First-principles data

Cu(111) with no preadsorbed species, band of the symmetric Hf-Cl stretch of Cl bonded to Hf (one mode per cell) at the reacting site after the step HfCl4 → HfCl3* + Cl*, supercell cross-section 0.9 nm²; rev-vdW-DF2 (remark: not checked against measurements; the product may have lower forms); IR intensity per cell with the field normal to the surface: 11 km/mol